Simulation summary

Compound; Symmetry; System; Method; Work function [eV]
ZnIrSr2(11-20) surface; #160; 19.5 Å thick; r²SCAN; 2.84
AlPtLu(001) surface; #62; 11.5 Å thick; GGA-PBEsol; 3.49
InZr2N; -; (11-20) film, around 10 Å in thickness, indices relative to the ordered structure's axes; r²SCAN; 3.34
RhNb(100) surface; #51; 6.8 Å thick; HSE; 4.50